First-principles data

PET-OMat-S (machine-learned potential) predicts that Cl6 Na2 Re1 (No. 225) has a lowest zone-center optical phonon frequency (negative if imaginary) of -76.50 1/cm.

PET-OMAD-S (machine-learned potential) predicts that Nb2Zr3N5 (R-3m) has a lowest zone-center optical phonon frequency (negative if imaginary) of 102.4 1/cm.

PET-OMAD-S+D3(BJ) (machine-learned potential) gives K2TeCl3Br3 (R3m) a lowest zone-center optical phonon frequency (negative if imaginary) of -43.87 1/cm.

non-SCC DFTB+LJ (tight binding) gives a two-dimensional (2D) nanosheet of C (εyy = +2%, other strain components zero, y in-plane and ⊥ shortest lattice vector) a lowest zone-center optical phonon frequency (negative if imaginary) of 841.3 1/cm.

PBEsol predicts that Ca1 O3 Ta1 (No. 221) has a lowest zone-center optical phonon frequency (negative if imaginary) of -83.66 1/cm.

r²SCAN gives zinc-blende HgSe (No. 216) (+2.4% biaxial strain parallel to (111)) a lowest zone-center optical phonon frequency (negative if imaginary) of 105.0 1/cm.

MACE-MPA-0 (machine-learned potential) gives K1 Mo2 O6 Y1 (No. 123) a lowest zone-center optical phonon frequency (negative if imaginary) of -135.6 1/cm.

PET-OMat-S (machine-learned potential) gives B4 Cr1 (No. 71) a lowest zone-center optical phonon frequency (negative if imaginary) of 426.3 1/cm.

LDA predicts that 1T-HfS₂ (+1.12% shear, axes [1-100] and [11-20]) has a lowest zone-center optical phonon frequency (negative if imaginary) of 153.2 1/cm.

PBE gives ZnHgSeTe (P3m1) a lowest zone-center optical phonon frequency (negative if imaginary) of 29.03 1/cm.

PBEsol gives Al2 As2 Ga1 P1 (No. 156) (ε_[0001] = +1%, uniaxial) a lowest zone-center optical phonon frequency (negative if imaginary) of 61.79 1/cm.

PBE predicts that zinc-blende SiGe (F-43m) (+3.6% shear strain between [110] and [001]) has a lowest zone-center optical phonon frequency (negative if imaginary) of 392.1 1/cm.

PET-OMat-S+D3(BJ) (machine-learned potential) predicts that ScSbSe2Te (R3m) has a lowest zone-center optical phonon frequency (negative if imaginary) of 53.81 1/cm.

MACE-MPA-0 (machine-learned potential) predicts that P1 Sb1 Sn1 Zn1 (No. 25) has a lowest zone-center optical phonon frequency (negative if imaginary) of 58.03 1/cm.

r²SCAN predicts that Hf1 O6 Pb1 Sr2 (No. 225) has a lowest zone-center optical phonon frequency (negative if imaginary) of -185.3 1/cm.

PBE gives a two-dimensional (2D) nanosheet of Cd1 F2 (uniaxially strained by +3.2% along a shortest lattice vector) a lowest zone-center optical phonon frequency (negative if imaginary) of 218.6 1/cm.

PBEsol predicts that CsCl-type ScRu (under biaxial strain of +3% in the (111) plane, other dimensions fixed) has a lowest zone-center optical phonon frequency (negative if imaginary) of 193.9 1/cm.

PBEsol gives CsCl-type TiRu (+0.8% biaxial strain parallel to (110)) a lowest zone-center optical phonon frequency (negative if imaginary) of 221.2 1/cm.

PET-OMAD-S (machine-learned potential) gives As1 In4 P3 (No. 121) a lowest zone-center optical phonon frequency (negative if imaginary) of 62.13 1/cm.

PET-OMAD-S (machine-learned potential) predicts that NbC (P-6m2) (on the lattice of NbN) has a lowest zone-center optical phonon frequency (negative if imaginary) of 482.0 1/cm.

GFN1-xTB (tight binding) gives Pb3 Se2 Te1 (No. 164) a lowest zone-center optical phonon frequency (negative if imaginary) of -48.22 1/cm.

PET-OMat-S (machine-learned potential) predicts that Li2Pt (P6/mmm) has a lowest zone-center optical phonon frequency (negative if imaginary) of -71.63 1/cm.

PET-OMat-S (machine-learned potential) gives S1 Te4 Zn5 (No. 160) a lowest zone-center optical phonon frequency (negative if imaginary) of 28.44 1/cm.

PET-OMat-S+D3(BJ) (machine-learned potential) predicts that SnSi5N8 (Pm) has a lowest zone-center optical phonon frequency (negative if imaginary) of 101.4 1/cm.

PET-OMat-S (machine-learned potential) gives Cu1 Ga1 S2 (No. 123) a lowest zone-center optical phonon frequency (negative if imaginary) of 51.15 1/cm.

SevenNet-0 (machine-learned potential) predicts that Co2 Ru1 Si6 (No. 164) has a lowest zone-center optical phonon frequency (negative if imaginary) of 73.40 1/cm.

MACE-MPA-0 (machine-learned potential) gives C4 Ge1 Si5 (No. 119) a lowest zone-center optical phonon frequency (negative if imaginary) of 112.5 1/cm.

PBEsol gives Al1 As1 Ga3 Sb3 (No. 8) a lowest zone-center optical phonon frequency (negative if imaginary) of 43.53 1/cm.

PBE+D3(BJ) predicts that delta-GaSe (P63mc) has a lowest zone-center optical phonon frequency (negative if imaginary) of 12.83 1/cm.

MEAM (force field) predicts that Al2 Co1 Ni1 (No. 123) (8 GPa) (remark: doubtful: it relaxed to a cell whose proportions differ from the given one's by over 8%) has a lowest zone-center optical phonon frequency (negative if imaginary) of 155.5 1/cm.

PBE+D3(BJ) predicts that Al1 B1 N1 Sb1 (No. 187) has a lowest zone-center optical phonon frequency (negative if imaginary) of -235.6 1/cm.

MACE-MPA-0 (machine-learned potential) predicts that C6 Hf1 Mo3 W2 (No. 156) has a lowest zone-center optical phonon frequency (negative if imaginary) of 51.46 1/cm.